Simulation summary

Task: estimate the DFT-r2SCAN result for neutral interstitial hydrogen in UV2O6 in No. 162 (27-atom supercell) (remark: doubtful).
Answer: density of states within about 0.4 eV of the Fermi level 0.350 states/eV per atom and spin polarisation near the Fermi level 99.98 %

Q: What does r2SCAN+rVV10 give for an iron dopant on a palladium site in Pd2AgZn in No. 225 (1/16 substitution)?
A: The density of states within about 0.4 eV of the Fermi level is 0.266 states/eV per atom, the spin polarisation near the Fermi level is -9.58 %, the net spin moment of the cell is 2.819 μB and the largest spin moment on one atom is 3.157 μB.

Task: estimate the DFT-HSE06 result for a thallium dopant on a gallium site in BaSr2Ga2Al3 in No. 194 (1/8 substitution).
Answer: density of states within about 0.4 eV of the Fermi level 0.318 states/eV per atom

Q: What does optB88-vdW give for ScPd5Te in No. 123?
A: The density of states within about 0.4 eV of the Fermi level is 0.390 states/eV per atom.

Task: estimate the DFT-r2SCAN result for a lithium dopant on a copper site (next to 4 Cu, 4 Mg and 4 Pd) in Mg2Pd3Cu3 in No. 47 (1/12 substitution).
Answer: density of states within about 0.4 eV of the Fermi level 0.239 states/eV per atom

Q: What does DFT-PBEsol give for Cd2Ge2PBi3 in No. 5?
A: The density of states within about 0.4 eV of the Fermi level is 0.164 states/eV per atom.

Q: What does r2SCAN+SOC give for a nitrogen dopant on a carbon site (site 5 of 7) in Ti3TaNb3C7 in No. 160 (N doping level: 14.3%)?
A: The density of states within about 0.4 eV of the Fermi level is 0.314 states/eV per atom.

Task: estimate the DFT-HSE06 result for Si substituting for Al (site 1 of 3) in AgAl5 in P-3m1 (1 in 20).
Answer: density of states within about 0.4 eV of the Fermi level 0.342 states/eV per atom

Task: estimate the DFT-r2SCAN result for Pd3MnPtNi7 in No. 25.
Answer: density of states within about 0.4 eV of the Fermi level 0.960 states/eV per atom, spin polarisation near the Fermi level -67.00 % and largest spin moment on one atom 3.937 μB

Q: What does v2-sregTM give for a gallium dopant on a germanium site in orthorhombic copper germanium selenide in No. 44 (1/5 substitution)?
A: The density of states within about 0.4 eV of the Fermi level is 0.251 states/eV per atom.

Q: What does DFT-PBEsol give for Y2FeIrGa4 in No. 38 (remark: not the ground state)?
A: The density of states within about 0.4 eV of the Fermi level is 0.758 states/eV per atom, the spin polarisation near the Fermi level is -29.30 % and the largest spin moment on one atom is 1.866 μB.

Q: What does DFT-r2SCAN give for Ni2Cu2Al3 in No. 107?
A: The density of states within about 0.4 eV of the Fermi level is 0.337 states/eV per atom.

Q: What does SG4 give for a silver dopant on a platinum site in SrPtAl6 in No. 123 (1/4 substitution)?
A: The density of states within about 0.4 eV of the Fermi level is 0.286 states/eV per atom.

Task: estimate the DFT (LDA) result for CoNiGe in Pmc21.
Answer: density of states within about 0.4 eV of the Fermi level 0.834 states/eV per atom

Q: What does SOGGA give for a neutral B interstitial in MoV3Se8 in Pm (24-atom cell)?
A: The density of states within about 0.4 eV of the Fermi level is 0.517 states/eV per atom, the spin polarisation near the Fermi level is -0.85 %, the net spin moment of the cell is 0.112 μB and the largest spin moment on one atom is 0.037 μB.

Task: estimate the DFT-r2SCAN result for TaMo2ReSe8 in Pmm2 (remark: doubtful: the cells may be in different spin or electronic states, so their differences needn't come from the stated change).
Answer: density of states within about 0.4 eV of the Fermi level 0.401 states/eV per atom